First-principles data

transition-state theory on optB88-vdW//r2SCAN+rVV10 (no better than guessing on published processes) run on H-passivated Ge(100)-2×1 surface (one H per dimer atom) relative to amorphous HfO2 with 6.7 OH groups per nm², initial uptake of tetrakis(dimethylamido)hafnium with no inhibitor, under 10 Pa of precursor (remark: r2SCAN+rVV10 missed its lab check on sticking probabilities; first steps on ideal surfaces, not a film's selectivity; one patch of a glass that a learned potential made; this approach missed its lab check on selectivity) finished: log₁₀[r_uptake(H-terminated Ge)/r_uptake(HfO2)] at 150 °C = -0.6, log₁₀[r_uptake(H-terminated Ge)/r_uptake(HfO2)] at 250 °C = -1.6, log₁₀[r_uptake(H-terminated Ge)/r_uptake(HfO2)] at 350 °C = -2.3